crystal, space group, theory, volume [Å³ per atom]
Y3CP, #63, r²SCAN, 21.1
CaPd2Cu3 intermetallic, #191, r²SCAN, 15.9